First-principles data

- monoclinic ordered Mg0.25Cd0.25Hg0.5S (Pm, monoclinic): r2SCAN+D3(BJ)-ATM volume per atom 24.7 Å³ per atom